Relaxed structures from a DFT study of P on As's site at the perfect screw dislocation in GaAs (F-43m)

They can include metastable forms and reference structures, such as a clean host or a free molecule. Learned potentials proposed many of the starting structures, and made any amorphous part.

The defect in the dipole's cell (As287Ga288P), relaxed in r2SCAN:
576
Lattice="21.2493 -19.6576 2.0034 20.655 19.6576 -2.0062 0 0 16.0337" pbc="T T T"
Ga 30.106 10.231 -0.972
As 27.775 9.465 -0.755
Ga 13.84 6.889 -0.675
As 13.844 9.342 -0.745
As 25.471 6.166 -0.572
Ga 16.157 10.178 -0.595
Ga 23.126 10.259 -0.566
As 16.154 12.633 -0.559
Ga 25.43 13.558 -0.592
As 18.512 6.124 -0.504
Ga 20.823 6.964 -0.487
As 20.812 9.42 -0.528
As 23.115 12.716 -0.506
Ga 18.463 13.475 -0.472
Ga 18.543 3.671 -0.359
As 18.44 15.929 -0.324
Ga 20.739 16.783 -0.295
Ga 40.731 0.402 0.025
As 20.662 19.233 -0.03
Ga 5.789 0.483 0.112
Ga 29.987 0.557 0.299
As 25.699 -3.652 0.385
Ga 14.123 -2.955 0.381
As 5.688 2.923 0.385
Ga 35.973 3.607 0.429
Ga 28.009 -2.797 0.463
As 33.662 2.734 0.599
Ga 8.004 3.696 0.62
As 11.854 -3.883 0.692
As 8.009 6.163 0.734
As 30.403 -6.945 0.838
Ga 11.811 -6.299 0.772
Ga 31.285 6.955 0.907
As 10.335 9.402 0.984
As 31.291 9.413 0.982
As 9.46 -6.971 1.119
Ga 10.33 6.94 1.064
Ga 32.711 -6.146 1.201
As 28.939 6.254 1.217
Ga 12.666 10.174 1.211
As 32.696 -3.661 1.295
As 12.729 2.785 1.331
Ga 28.948 3.831 1.295
Ga 26.616 10.278 1.292
As 15.019 6.091 1.376
Ga 24.308 6.986 1.443
As 17.325 9.378 1.427
As 24.299 9.445 1.418
As 26.616 12.74 1.364
Ga 14.981 13.449 1.43
Ga 7.041 -2.768 1.528
Ga 15.033 3.633 1.521
As 21.994 6.155 1.524
Ga 17.334 6.922 1.477
Ga 19.638 10.216 1.477
As 19.626 12.671 1.527
Ga 21.936 13.513 1.523
As 4.74 -3.64 1.585
Ga 35.03 -2.926 1.584
As 26.66 2.907 1.563
As 10.712 -0.568 1.659
As 19.721 2.852 1.678
Ga 22.027 3.7 1.661
As 21.9 15.966 1.681
As 34.887 -0.481 1.904
Ga 12.946 0.369 1.918
Ga 26.608 0.441 1.892
As 17.505 -0.452 2.023
As 24.34 -0.394 1.979
Ga 2.284 0.439 2.004
Ga 19.798 0.404 1.969
Ga 37.214 0.374 2.005
As 6.958 -0.332 2.096
As 20.006 -16.806 2.292
Ga 22.309 -15.952 2.307
As 22.196 -3.691 2.287
Ga 17.571 -2.904 2.274
Ga 24.496 -2.834 2.323
As 22.283 -13.498 2.444
As 19.921 -6.988 2.441
Ga 22.231 -6.144 2.445
As 15.27 -3.752 2.403
As 37.164 2.815 2.385
Ga 4.534 3.731 2.407
Ga 17.623 -12.745 2.491
Ga 24.595 -12.661 2.517
As 17.618 -10.286 2.542
As 24.593 -10.202 2.546
Ga 19.932 -9.445 2.491
Ga 15.28 -6.206 2.538
As 15.306 -13.585 2.59
As 26.91 -6.902 2.605
As 29.266 -3.621 2.606
Ga 10.612 -2.914 2.612
Ga 26.906 -9.359 2.679
As 9.177 3.014 2.722
Ga 32.473 3.636 2.743
Ga 12.965 -9.477 2.759
As 12.969 -7.027 2.773
Ga 29.241 -6.092 2.783
As 32.475 6.102 2.836
Ga 30.026 0.605 2.904
Ga 30.112 10.248 3.039
Ga 9.076 0.608 3.067
As 11.523 6.109 3.137
As 33.919 -7.032 3.2
Ga 8.289 -6.101 3.188
Ga 11.526 3.641 3.231
As 30.125 3.009 3.252
Ga 13.842 6.918 3.337
Ga 27.782 7.01 3.277
As 13.832 9.379 3.268
As 27.784 9.466 3.27
As 8.315 -3.63 3.361
Ga 31.563 -2.912 3.36
As 25.469 6.187 3.447
Ga 16.153 10.189 3.413
Ga 23.125 10.247 3.439
As 16.144 12.646 3.449
Ga 25.427 13.548 3.408
As 18.507 6.112 3.504
Ga 20.819 6.956 3.519
As 20.81 9.411 3.478
As 23.115 12.704 3.499
Ga 18.456 13.483 3.539
As 36.22 -3.754 3.569
Ga 3.544 -2.834 3.649
As 16.223 2.811 3.584
Ga 18.536 3.656 3.648
Ga 25.489 3.733 3.558
Ga 38.521 -2.906 3.697
As 23.188 2.888 3.688
As 18.425 15.938 3.688
Ga 20.727 16.79 3.719
As 38.454 -0.454 3.947
As 27.908 -0.333 3.875
As 3.387 -0.394 3.991
As 20.961 -0.423 3.997
Ga 16.266 0.372 3.966
Ga 23.238 0.439 3.967
Ga 40.747 0.402 4.001
As 20.636 19.239 3.995
As 13.938 -0.482 4.069
Ga 5.654 0.44 4.076
Ga 33.897 0.369 4.056
As 23.48 -16.77 4.287
Ga 18.822 -16 4.327
As 18.738 -3.727 4.292
Ga 21.037 -2.872 4.262
As 31.663 -0.567 4.314
Ga 18.761 -6.18 4.44
As 25.69 -3.638 4.39
Ga 14.079 -2.927 4.388
Ga 27.992 -2.768 4.444
As 5.71 2.908 4.395
As 18.799 -13.543 4.473
As 25.761 -13.473 4.528
Ga 21.112 -12.698 4.457
As 21.104 -10.241 4.498
Ga 23.419 -9.399 4.534
As 16.453 -7.022 4.528
As 23.41 -6.942 4.474
Ga 35.981 3.632 4.456
Ga 14.143 -12.763 4.642
Ga 16.456 -9.477 4.564
Ga 25.725 -6.097 4.564
As 33.677 2.785 4.643
Ga 28.075 -12.653 4.699
As 14.145 -10.311 4.712
As 28.075 -10.2 4.706
As 11.745 -3.662 4.678
Ga 7.998 3.834 4.68
Ga 11.759 -6.147 4.773
As 7.988 6.256 4.757
Ga 30.401 -9.421 4.936
As 30.41 -6.966 4.851
Ga 31.282 6.938 4.907
As 10.338 9.415 4.994
As 31.288 9.4 4.985
As 9.451 -6.946 5.136
Ga 10.334 6.956 5.071
Ga 32.763 -6.297 5.199
As 28.962 6.162 5.239
As 32.804 -3.882 5.279
Ga 12.665 10.184 5.254
Ga 26.605 10.289 5.299
As 12.724 2.735 5.369
Ga 28.955 3.696 5.354
As 15.015 6.073 5.38
As 17.325 9.374 5.43
As 24.294 9.447 5.431
As 26.601 12.74 5.376
Ga 7.061 -2.81 5.501
Ga 15.034 3.609 5.537
As 21.988 6.156 5.534
Ga 17.331 6.915 5.484
Ga 24.299 6.99 5.46
Ga 19.64 10.214 5.483
As 19.631 12.672 5.53
Ga 14.981 13.446 5.453
Ga 21.944 13.515 5.528
As 4.747 -3.656 5.584
Ga 35.073 -2.956 5.591
As 26.64 2.924 5.588
Ga 9.041 0.555 5.673
As 19.713 2.85 5.686
Ga 22.016 3.703 5.67
As 21.913 15.972 5.681
As 35.138 -0.506 5.934
Ga 19.781 0.401 5.946
Ga 26.741 0.485 5.859
As 17.499 -0.461 5.971
As 6.833 -0.389 6.026
As 24.438 -0.38 5.986
Ga 2.276 0.439 6.05
Ga 37.379 0.376 6.018
Ga 12.853 0.329 6.132
As 20.005 -16.809 6.295
Ga 22.308 -15.96 6.31
As 22.209 -3.682 6.303
Ga 17.561 -2.909 6.268
Ga 24.512 -2.822 6.34
As 15.262 -3.761 6.383
As 37.192 2.811 6.389
Ga 4.53 3.73 6.389
As 22.285 -13.505 6.45
Ga 17.629 -12.734 6.503
Ga 24.596 -12.663 6.526
Ga 19.936 -9.438 6.503
As 19.927 -6.982 6.455
Ga 15.277 -6.215 6.533
Ga 22.239 -6.138 6.457
As 15.315 -13.568 6.612
As 17.623 -10.277 6.556
As 24.588 -10.208 6.554
As 26.899 -6.928 6.607
As 29.222 -3.652 6.587
Ga 12.96 -9.483 6.733
Ga 26.906 -9.385 6.681
As 12.959 -7.028 6.72
As 9.172 2.87 6.653
Ga 29.219 -6.109 6.781
Ga 10.61 -3.015 6.825
Ga 32.431 3.643 6.786
As 31.646 -0.591 6.907
As 32.458 6.107 6.852
Ga 30.106 10.233 7.045
As 10.697 -0.59 7.082
As 11.508 6.102 7.139
Ga 8.268 -6.107 7.209
Ga 31.56 -3.016 7.164
Ga 11.482 3.64 7.205
As 33.912 -7.021 7.27
As 30.122 2.872 7.339
Ga 13.841 6.889 7.341
Ga 27.773 7.018 7.252
As 13.844 9.342 7.272
As 27.776 9.465 7.262
As 8.272 -3.65 7.402
Ga 16.157 10.177 7.421
Ga 25.431 13.557 7.425
As 18.514 6.123 7.514
As 25.467 6.18 7.455
Ga 20.824 6.963 7.531
As 20.812 9.419 7.489
Ga 23.127 10.256 7.452
As 16.154 12.633 7.457
As 23.116 12.714 7.512
Ga 18.464 13.474 7.545
As 36.214 -3.759 7.607
Ga 3.561 -2.826 7.65
As 16.247 2.817 7.603
Ga 25.484 3.726 7.61
Ga 38.513 -2.908 7.721
As 23.179 2.887 7.695
Ga 18.548 3.671 7.66
As 18.44 15.928 7.692
Ga 20.74 16.783 7.722
Ga 33.801 0.328 7.857
Ga 23.229 0.436 7.941
As 38.449 -0.461 8.019
As 3.486 -0.382 8.004
As 20.934 -0.42 7.99
As 27.784 -0.387 7.963
Ga 16.43 0.38 7.971
Ga 40.731 0.401 8.042
As 20.662 19.232 7.986
As 14.188 -0.504 8.057
Ga 5.789 0.483 8.129
As 23.473 -16.768 8.299
Ga 18.836 -15.99 8.338
As 18.722 -3.721 8.298
Ga 21.024 -2.868 8.266
Ga 29.992 0.557 8.317
Ga 18.751 -6.176 8.447
As 25.699 -3.655 8.403
Ga 14.123 -2.955 8.398
As 5.688 2.923 8.401
Ga 35.975 3.606 8.449
As 18.807 -13.538 8.481
As 25.763 -13.472 8.539
Ga 21.117 -12.696 8.463
As 21.107 -10.242 8.506
Ga 23.42 -9.402 8.544
As 16.44 -7.015 8.538
As 23.41 -6.947 8.484
Ga 28.012 -2.807 8.487
Ga 16.446 -9.472 8.574
Ga 25.724 -6.109 8.572
As 33.666 2.733 8.624
Ga 8.004 3.696 8.636
Ga 14.13 -12.748 8.654
Ga 28.071 -12.631 8.743
As 14.124 -10.284 8.721
As 28.076 -10.181 8.732
As 11.854 -3.882 8.709
Ga 11.811 -6.298 8.789
As 8.009 6.163 8.75
Ga 30.408 -9.408 8.949
As 30.402 -6.943 8.857
Ga 31.284 6.955 8.923
As 10.335 9.402 9.001
As 31.291 9.412 8.999
As 9.46 -6.97 9.136
Ga 10.33 6.941 9.08
Ga 32.71 -6.146 9.218
As 28.939 6.253 9.237
Ga 12.666 10.174 9.228
As 32.695 -3.661 9.312
As 12.729 2.785 9.348
Ga 28.948 3.831 9.316
Ga 26.616 10.278 9.31
As 15.019 6.091 9.392
As 17.325 9.378 9.444
As 24.299 9.446 9.441
As 26.616 12.74 9.381
Ga 14.981 13.449 9.447
Ga 7.041 -2.768 9.544
Ga 15.033 3.633 9.538
As 21.994 6.155 9.545
Ga 17.334 6.922 9.494
Ga 24.308 6.987 9.473
Ga 19.638 10.216 9.494
As 19.626 12.671 9.544
Ga 21.936 13.513 9.54
As 4.74 -3.64 9.602
Ga 35.03 -2.926 9.601
As 26.661 2.909 9.614
As 10.713 -0.568 9.676
As 19.722 2.852 9.703
Ga 22.028 3.7 9.689
As 21.9 15.966 9.698
As 34.887 -0.482 9.921
Ga 12.946 0.369 9.934
Ga 26.606 0.442 9.913
As 17.505 -0.452 10.041
As 24.339 -0.395 9.999
Ga 2.284 0.439 10.021
Ga 19.798 0.404 9.987
Ga 37.214 0.374 10.023
As 6.958 -0.332 10.113
As 20.006 -16.806 10.309
Ga 22.309 -15.952 10.324
As 22.196 -3.692 10.303
Ga 17.571 -2.904 10.291
Ga 24.496 -2.835 10.34
As 15.27 -3.752 10.42
As 37.166 2.814 10.404
Ga 4.534 3.731 10.423
As 22.283 -13.498 10.461
Ga 17.623 -12.745 10.508
Ga 24.595 -12.661 10.534
Ga 19.932 -9.445 10.509
As 19.921 -6.989 10.458
Ga 22.231 -6.144 10.462
As 15.307 -13.586 10.608
As 17.618 -10.286 10.559
As 24.593 -10.202 10.564
As 26.91 -6.902 10.622
Ga 15.28 -6.206 10.555
As 29.263 -3.618 10.63
Ga 10.612 -2.914 10.629
Ga 26.906 -9.358 10.696
As 9.176 3.013 10.739
Ga 12.965 -9.477 10.776
As 12.969 -7.028 10.79
Ga 29.239 -6.09 10.802
Ga 32.463 3.637 10.768
Ga 30.024 0.611 10.922
As 32.472 6.101 10.854
Ga 9.076 0.608 11.084
Ga 30.11 10.246 11.057
As 33.919 -7.032 11.216
Ga 8.289 -6.101 11.205
Ga 11.526 3.641 11.247
As 11.523 6.109 11.153
As 30.11 3.012 11.284
Ga 27.778 7.009 11.297
As 13.832 9.379 11.285
As 27.782 9.464 11.288
As 8.315 -3.63 11.379
Ga 31.563 -2.91 11.377
Ga 13.842 6.918 11.354
Ga 16.153 10.19 11.43
Ga 25.427 13.548 11.425
As 18.505 6.113 11.521
As 25.472 6.172 11.474
Ga 20.817 6.956 11.538
As 20.809 9.412 11.496
Ga 23.123 10.251 11.459
As 16.144 12.646 11.466
As 23.114 12.707 11.517
As 36.22 -3.754 11.586
As 16.22 2.81 11.602
Ga 25.518 3.712 11.638
Ga 18.456 13.483 11.555
Ga 38.521 -2.906 11.714
Ga 3.544 -2.834 11.666
As 23.201 2.888 11.716
Ga 18.532 3.657 11.667
As 18.426 15.939 11.704
Ga 20.727 16.79 11.736
As 27.905 -0.317 11.901
As 38.454 -0.454 11.964
As 3.386 -0.394 12.008
As 20.96 -0.423 12.015
Ga 16.265 0.371 11.983
Ga 23.237 0.44 11.987
Ga 40.747 0.402 12.018
As 20.636 19.239 12.011
As 13.937 -0.483 12.086
Ga 5.654 0.44 12.093
Ga 33.895 0.368 12.073
As 23.48 -16.771 12.304
Ga 18.824 -15.999 12.345
As 18.738 -3.726 12.31
Ga 21.038 -2.872 12.28
As 31.66 -0.566 12.331
As 25.692 -3.635 12.406
Ga 14.078 -2.927 12.405
As 5.71 2.908 12.412
As 18.799 -13.543 12.491
As 25.761 -13.473 12.545
Ga 21.112 -12.697 12.474
As 21.104 -10.24 12.515
As 16.453 -7.022 12.545
As 23.411 -6.94 12.491
Ga 18.761 -6.18 12.457
Ga 27.99 -2.756 12.467
Ga 35.98 3.632 12.473
Ga 16.456 -9.477 12.581
Ga 23.419 -9.398 12.551
Ga 25.726 -6.095 12.581
Ga 14.142 -12.765 12.659
Ga 28.075 -12.653 12.716
As 14.144 -10.313 12.729
As 28.076 -10.2 12.723
As 11.744 -3.663 12.695
As 33.675 2.784 12.662
Ga 7.998 3.834 12.697
Ga 11.759 -6.149 12.79
As 7.988 6.256 12.774
As 30.41 -6.965 12.869
Ga 31.273 6.927 12.925
Ga 30.401 -9.421 12.953
As 10.338 9.414 13.011
As 31.283 9.391 13.002
Ga 10.334 6.956 13.087
As 9.451 -6.947 13.153
Ga 32.763 -6.297 13.216
As 32.804 -3.881 13.296
As 28.95 6.147 13.258
Ga 12.665 10.184 13.27
Ga 26.603 10.289 13.316
As 12.722 2.735 13.386
Ga 28.891 3.676 13.38
As 15.013 6.073 13.396
As 17.324 9.375 13.447
As 24.292 9.448 13.448
As 26.6 12.741 13.392
Ga 7.061 -2.81 13.518
Ga 17.329 6.916 13.501
Ga 24.3 6.992 13.476
Ga 19.638 10.216 13.499
As 19.63 12.673 13.547
Ga 14.981 13.446 13.47
Ga 21.942 13.518 13.545
As 4.747 -3.656 13.601
Ga 35.074 -2.956 13.608
P 26.641 2.925 13.605
Ga 15.03 3.609 13.554
As 21.988 6.155 13.55
Ga 9.041 0.555 13.69
As 19.711 2.85 13.703
Ga 22.014 3.701 13.688
As 21.912 15.974 13.698
Ga 26.737 0.551 13.864
As 17.498 -0.462 13.987
As 35.137 -0.506 13.95
As 6.833 -0.389 14.042
As 24.447 -0.363 14.001
Ga 19.779 0.401 13.963
Ga 37.379 0.376 14.035
Ga 12.852 0.329 14.149
Ga 2.276 0.439 14.067
As 20.006 -16.809 14.312
Ga 22.308 -15.96 14.327
As 22.216 -3.674 14.32
Ga 17.56 -2.909 14.285
As 15.261 -3.763 14.4
Ga 24.52 -2.81 14.356
As 37.192 2.811 14.405
Ga 4.53 3.73 14.406
As 22.286 -13.504 14.467
Ga 17.629 -12.734 14.52
Ga 24.597 -12.662 14.543
Ga 19.937 -9.436 14.52
As 19.93 -6.978 14.472
Ga 22.242 -6.132 14.473
As 15.314 -13.568 14.629
As 17.623 -10.276 14.573
As 24.589 -10.208 14.571
As 26.9 -6.927 14.624
Ga 15.275 -6.217 14.55
As 29.223 -3.649 14.604
Ga 12.956 -9.487 14.75
Ga 26.907 -9.384 14.698
As 12.957 -7.031 14.737
As 9.171 2.869 14.671
Ga 29.219 -6.107 14.798
Ga 10.61 -3.015 14.842
Ga 32.419 3.641 14.797
As 31.644 -0.589 14.924
As 32.456 6.104 14.869
As 10.697 -0.59 15.1
Ga 8.268 -6.108 15.226
Ga 31.561 -3.015 15.181
Ga 11.481 3.64 15.222
As 11.508 6.102 15.156
As 33.913 -7.021 15.287
As 30.105 2.869 15.346
Ga 27.771 7.019 15.266
As 8.272 -3.651 15.419
As 36.214 -3.759 15.623
As 16.244 2.817 15.618
Ga 25.514 3.705 15.565
Ga 38.513 -2.908 15.738
Ga 3.561 -2.826 15.667
As 23.193 2.889 15.702
Ga 33.799 0.328 15.874
As 38.449 -0.461 16.036
As 3.486 -0.382 16.02
As 20.934 -0.419 16.006
As 27.776 -0.372 15.964
Ga 16.429 0.38 15.987
Ga 23.227 0.441 15.955
As 14.188 -0.505 16.073
As 23.473 -16.768 16.316
As 18.723 -3.72 16.314
Ga 21.025 -2.867 16.282
Ga 18.836 -15.989 16.354
As 18.808 -13.537 16.498
Ga 21.117 -12.696 16.48
As 21.108 -10.241 16.522
As 23.412 -6.945 16.501
Ga 18.752 -6.175 16.464
As 25.764 -13.472 16.556
Ga 16.445 -9.472 16.59
Ga 23.421 -9.4 16.56
As 16.44 -7.015 16.554
Ga 25.726 -6.107 16.588
Ga 14.128 -12.749 16.671
As 14.123 -10.285 16.738
As 28.076 -10.181 16.748
Ga 28.071 -12.631 16.76
Ga 30.409 -9.409 16.965
